Calculated properties

We ran r2SCAN on hafnium gold antimonide (Hf₂AuSb₃) (No. 115) and found that its formation energy per atom is -0.5 eV per atom. When intermetallic LaCoAl₄ (No. 51) is calculated with r2SCAN, the electron occupation of the 5d subshell per lanthanum atom is 2.4, the normalized first moment of the occupied La 5d projected density of states about E_F is -2.68 eV, the electron occupation of the 4f subshell per lanthanum atom is 0.2, the normalized first moment of the occupied La 4f projected density of states about E_F is -1.69 eV, the electron occupation of the 3d subshell per cobalt atom is 8.1 and the normalized first moment of the occupied Co 3d projected density of states about E_F is -2.17 eV.